{"compound": "CoAg", "space_group": "P-6m2", "method": "PET-OMat-S (machine-learned potential)", "modulus of rigidity (Hill average) [GPa]": 43.21, "aggregate Young's modulus Y (VRH) [GPa]": 116.2, "elastic stiffness c11 [GPa]": 205.7, "elastic stiffness c12 [GPa]": 119.2, "elastic stiffness c13 [GPa]": 69.21, "elastic stiffness c33 [GPa]": 203.1}
{"compound": "CuGaAsCl(010) slab", "space_group": "Cc", "system": "11.8 Å film", "method": "PBE", "nearest-neighbor distance averaged over all atoms [Å]": 2.324, "vertical distance between the film's topmost and bottommost nuclei [Å]": 10.74, "smallest interatomic separation [Å]": 2.218}
{"compound": "In2SeS", "space_group": "R3m", "system": "atomically thin sheet, 2 layers", "method": "PBE0@PBE", "remark": "doubtful", "E_vac − E_CBM [eV]": 4.31}
{"compound": "hcp Ru", "space_group": "P63/mmc", "method": "r2SCAN", "density of states within about 0.2 eV of the Fermi energy [states/eV per atom]": 0.815, "average Fermi velocity [10⁵ m/s]": 6.530}
{"compound": "TaSnSe4", "space_group": "P2/m", "system": "neutral vacancy on the Se sublattice (V(Se)) (next to 1 Sn and 2 Ta), 24-atom cell", "method": "PBE+D3(BJ)", "average outward breathing displacement of the defect's nearest neighbours [Å]": 0.354, "largest displacement of a host atom [Å]": 0.493}
{"compound": "güggenite (MgCu2O3)", "system": "(100) facet, 8.1 Å film", "method": "PBE", "nearest-neighbor distance averaged over all atoms [Å]": 1.902, "vertical distance between the film's topmost and bottommost nuclei [Å]": 6.334, "smallest interatomic separation [Å]": 1.827}
{"compound": "Zr3Ti2N5(100) slab", "space_group": "C2/m", "system": "10.6 Å film", "method": "PBEsol", "density of states within about 0.2 eV of the Fermi energy [states/eV per atom]": 0.440}
{"compound": "SnO2", "space_group": "P3121", "system": "(0001) surface, 6.3 Å film", "experimental value": "SnO2 (P42/mnm): electron affinity 4.5 eV", "method": "PBEsol", "E_vac − E_CBM [eV]": 6.37}
{"compound": "2H-CuInO2", "space_group": "P63/mmc", "system": "neutral In vacancy, 32-atom cell, from the pure elements", "method": "MACE-MPA-0+D3(BJ) (machine-learned potential)", "E_f [eV]": 5.39}
{"compound": "TiSiC2", "space_group": "P3m1", "system": "neutral C vacancy (next to 1 Si and 3 Ti), 36-atom cell", "method": "PBE", "remark": "doubtful", "net μ_spin per cell [μ_B]": 0.376, "largest atomic spin magnetic moment [μ_B]": 0.096}
{"compound": "Re2N", "space_group": "P63/mmc", "experimental value": "Re2N (phase not stated): formation enthalpy 1 kcal/mol (298 K)", "method": "PBE", "remark": "doubtful: it includes the strain energy of another functional's geometry", "formation energy [eV/atom]": -0.04}
{"compound": "Pb4S3O", "system": "atomically thin sheet", "method": "PBEsol", "ionization potential (IP) [eV]": 3.91}
{"compound": "NbMo2", "space_group": "P-3m1", "system": "Sn atom occupying a Nb lattice site (Sn(Nb)), under +2.4% of biaxial strain in the (0001) plane ({111} on the underlying cubic axes), 25% Sn", "method": "revTPSS", "density of states within about 0.4 eV of the Fermi energy [states/eV per atom]": 0.620}
{"compound": "Sn3Ge8C", "space_group": "Pm", "system": "neutral H in an interstitial position (H(i)), 24-atom cell", "method": "r2SCAN", "density of states within about 0.4 eV of the Fermi energy [states/eV per atom]": 0.151}
{"compound": "SnGe7Si4", "space_group": "P3m1", "method": "LDA", "modulus of rigidity (Hill average) [GPa]": 46.22, "aggregate Young's modulus Y (VRH) [GPa]": 114.6, "elastic stiffness c11 [GPa]": 137.7, "elastic stiffness c12 [GPa]": 43.70, "elastic stiffness c13 [GPa]": 32.38}
{"compound": "ScLuAl2O6", "space_group": "P-3m1", "system": "F atom occupying an O lattice site (F(O)) (site 1 of 3), 1 in 18", "method": "PBE", "remark": "doubtful: the moment doesn't fit the electron count, so bands are partly filled on this k-mesh", "net μ_spin per cell [μ_B]": 0.875, "largest atomic spin magnetic moment [μ_B]": 0.149}
{"compound": "fluorite-type CoSi2", "system": "Zn atom occupying a Co lattice site (Zn(Co)), 1 in 8", "method": "AM05", "density of states within about 0.4 eV of the Fermi energy [states/eV per atom]": 0.241}
{"compound": "CuInTe2", "space_group": "P-4m2", "system": "sheet, 1 layer", "method": "r2SCAN+D3(BJ)", "ionization potential (IP) [eV]": 4.82}
{"compound": "CuAu-type LiBi(110) slab", "system": "14.1 Å film", "method": "PBEsol", "remark": "doubtful", "surface energy γ [J/m^2]": 0.49}
{"compound": "eta-AuSn4", "space_group": "Ccce", "experimental value": "AuSn4 (η, Aea2): formation enthalpy -38.7 kJ/mol (273 K)", "method": "PBEsol", "formation energy [eV/atom]": -0.13}
{"compound": "PdAuSn8", "space_group": "C222", "method": "PBEsol", "lattice constant a [Å]": 6.502, "lattice constant b [Å]": 11.58, "c lattice constant [Å]": 6.432, "D_calc [g/cc]": 8.594, "nearest-neighbor distance averaged over all atoms [Å]": 2.796, "smallest interatomic separation [Å]": 2.788}
{"compound": "TiRh(11-20) slab", "space_group": "P-6m2", "system": "10.0 Å film", "method": "WC", "density of states within about 0.2 eV of the Fermi energy [states/eV per atom]": 1.287}
{"compound": "orthorhombic BiF3(001) slab", "system": "7.6 Å film", "method": "WC", "ionization potential (IP) [eV]": 7.33}
{"compound": "PbSn2SSe2", "space_group": "P3m1", "method": "r2SCAN+rVV10", "remark": "doubtful: it includes the strain energy of another functional's geometry", "formation energy [eV/atom]": -0.54}
{"compound": "Ge3Si3N8", "space_group": "P-6", "system": "neutral Si-on-Ge antisite defect (Si(Ge)), 28-atom cell", "method": "r2SCAN", "calculated largest energy gap near the Fermi level [eV]": 3.739, "calculated HOMO-LUMO energy gap ΔEHL [eV]": 3.739}
{"compound": "zinc-blende SiGe", "space_group": "F-43m", "system": "In atom occupying a Si lattice site (In(Si)), 1 in 27", "method": "PBE", "lattice constant a [Å]": 5.631, "doped-site bond distance d_avg, averaged over the 4 nearest neighbours [Å]": 2.573, "relative change in volume per atom [%]": 1.077}
{"compound": "Li5PCl2", "space_group": "P2/m", "system": "neutral vacancy on the Li sublattice (V(Li)) (site 3 of 5), 32-atom cell", "method": "LDA", "calculated largest energy gap near the Fermi level [eV]": 1.628, "calculated HOMO-LUMO energy gap ΔEHL [eV]": 0.000}
{"compound": "Te5Se(100) slab", "space_group": "C2", "system": "5.8 Å film", "method": "PBE", "E_vac − E_CBM [eV]": 5.31}
{"compound": "BN", "system": "Zn at the B position in a sheet, biaxial ε∥ = +1.6%, doping level 1 in 16", "method": "MACE-MPA-0 (machine-learned potential)", "energy of substitution [eV]": 3.74}
{"compound": "TiFeCo2", "space_group": "Fm-3m", "method": "r2SCAN", "calculated bandgap energy [eV]": 0.00}
{"compound": "SnSi3C2Ge2", "space_group": "P3m1", "system": "Ga atom occupying a Sn lattice site (Ga(Sn)), 1 in 4", "method": "r2SCAN", "energy of substitution [eV]": -1.01}
{"compound": "hexagonal Laves phase Be2V", "method": "PET-MAD-S 1.6 (machine-learned potential)", "atomic volume [A^3/atom]": 9.7}